Formula, Case, Functional, Remark, s-orbital spin population in the atom's PAW sphere [electrons], on-site p spin magnetisation within the PAW radius [electrons]
low-density amorphous InGaZnO₄ (4.75 g/cm³), "O atom (neighbours Zn at 1.94 Å (which has 4 O), Ga at 1.95 Å (4 O), In at 2.13 Å (5 O), In at 2.44 Å (5 O); 2.93 Å from the defect) at an O vacancy (charge +1; the missing O was bonded to 1 In and 3 Zn; nearest metals In at 2.1 Å, Zn at 2.1 Å, Zn at 2.4 Å, Zn at 3.0 Å and Zn at 3.1 Å)", LAK on r²SCAN geometries, a learned potential made the glass; it may ionize in a larger cell; this form is never the stable one in HSE06, 0.008, 0.034